monoclinic K2CsAs7 (Cc) was studied in r2SCAN meta-GGA, where its heat of formation equals -0.47 eV atom⁻¹.
tetragonal InCu2HfY (P4_2/mnm) was studied in r2SCAN meta-GGA, where its heat of formation equals -0.33 eV atom⁻¹.
Within r²SCAN+rVV10, orthorhombic Ga2CuLa (Cmcm) is found to have a heat of formation of -0.60 eV atom⁻¹.
orthorhombic BeLuYbSi2 (Cmmm) was studied in r2SCAN meta-GGA, where its heat of formation equals -0.48 eV atom⁻¹.
Chevrel-phase Mo6HgSe8 was studied in r2SCAN meta-GGA, where its heat of formation equals -0.55 eV atom⁻¹.
rhombohedral AlZn3Sc2 (R-3m) was studied in DFT (PBE), where its heat of formation equals -0.40 eV atom⁻¹.
Within r2SCAN meta-GGA, rhombohedral Ni2NaO4 (R-3m) is found to have a heat of formation of -1.25 eV atom⁻¹.
orthorhombic PrSbTe (Pnma) was studied in DFT (PBE), where its heat of formation equals -1.18 eV atom⁻¹.
Within DFT (PBE), trigonal HfO2 (P-3m1) (without spin polarization) is found to have a heat of formation of -3.23 eV atom⁻¹. When HfO2 (phase not stated) is measured, the formation enthalpy is -273.6 kcal/mol (298.15 K, combustion calorimetry).
Within rev-vdW-DF2, orthorhombic LiClO4 (Cmcm) is found to have a heat of formation of -0.63 eV atom⁻¹. When LiClO4 (Pnma) is measured, the formation enthalpy is -380.7 kJ/mol, or -0.6576 eV/atom (298 K).
Within r²SCAN+U, Mn2TiO5 (Cmc21) is found to have a heat of formation of -2.44 eV atom⁻¹.
Within r²SCAN+U, monoclinic V3O7 (P2_1/m) is found to have a heat of formation of -2.29 eV atom⁻¹. Measurements on V3O7 (C2/c) find a formation enthalpy of -2327.9 kJ/mol (298 K).
orthorhombic Co2Ca3O4Br2 (Immm) was studied in r²SCAN+rVV10, where its heat of formation equals -2.20 eV atom⁻¹.
Within r2SCAN meta-GGA, CdTeO4 (P2/c) is found to have a heat of formation of -1.18 eV atom⁻¹.
Tl2VBr2Cl4 (Fmmm) was studied in r²SCAN+rVV10, where its heat of formation equals -1.28 eV atom⁻¹.
Within r²SCAN+U, Gd2Mo2O7 (I41/a) is found to have a heat of formation of -2.91 eV atom⁻¹.